When Mo3 S7 Se1 V1 (#156) is calculated with SOGGA, the D(E) averaged from about 0.4 eV below to about 0.4 eV above EF is 0.175 states/eV per atom, the spin polarization near the Fermi level is -14.79 % and the maximum local spin moment is 0.646 μ_B. When Ag1 Al15 Ni2 Ti3 (#8) is calculated with DFT-LDA, the D(E) averaged from about 0.4 eV below to about 0.4 eV above EF is 0.521 states/eV per atom.